First-principles data

r2SCAN+U gives the (0001) surface of YCrSeO6 in P-31c (ending in half a plane of CrSe over 3 O) a depth of empty surface states below the conduction band minimum of 1.19 eV and an average surface stress (fxx + fyy)/2 (positive in tension) of 0.6 N/m.